First-principles data

ferroelectric orthorhombic hafnium oxide, point defect Zr_Hf, charge -1, spin 1/2, about C1 symmetry, nucleus: Hf with 7 O at 2.04 to 2.27 Å, 3.52 Å from the atom with the most spin
functional: PBEsol on HSE06 geometries
remark: hardly checked against measurements for such a metal; the electron may be partly the host's own; the isotropic part lacks core polarization
isotropic hyperfine coupling constant of ¹⁷⁷Hf: 14.7 MHz
¹⁷⁷Hf anisotropic hyperfine parameter b (A∥ = a + 2b): 0.46 MHz

HfZrO4 in Pc, Al on Zr's site next to Ti on Hf's site, polar orthorhombic phase, Hf and Zr in alternate (001) planes, charge -2, spin 1/2, about C1 symmetry, nucleus: Hf with 7 O at 2.02 to 2.31 Å, 3.78 Å from the atom with the most spin
functional: r2SCAN on HSE06 geometries
remark: hardly checked against measurements for such a metal; the isotropic part lacks core polarization
isotropic hyperfine coupling constant of ¹⁷⁷Hf: 2.40 MHz
¹⁷⁷Hf anisotropic hyperfine parameter b (A∥ = a + 2b): 0.26 MHz